Simulation summary

Task: estimate the transition-state theory on HSE06-D3(BJ)//r2SCAN+rVV10 result for Hf(NO3)4 adsorbed on methylated a-SiO₂ slab modeling SiOCH, bearing 2.8 Si-CH₃ groups and 1.4 OH groups per nm² (A = 1.45 nm² per cell) (remark: not checked against measurements; one patch of a glass that a learned potential made; the slab may have a lower form).
Answer: activation energy for molecular desorption from the Arrhenius equation at 250 °C 0.86 eV, log10 k_des (k_des in s⁻¹) for desorption of the intact molecule at 150 °C 9.2, log10 k_des (k_des in s⁻¹) for desorption of the intact molecule at 250 °C 11.1 and log10 k_des (k_des in s⁻¹) for desorption of the intact molecule at 350 °C 12.4

Q: What does optB88-vdW//rev-vdW-DF2 give for Mo(CH₂CHCH₂)(CO)_ads on molybdenum (111) (remark: the same calculation in rev-vdW-DF2 missed its lab check)?
A: The formation energy (reference phases: Mo(s), CH₄(g), H₂O(g), H₂(g)) is 2.36 eV.